First-principles data

crystal; space group; theory; average distance from the Cd site to its 4 nearest neighbors [Å]
CdZn3O4; Cm; PBEsol; 2.160
MgCd7O8; Pm; PBEsol; 2.193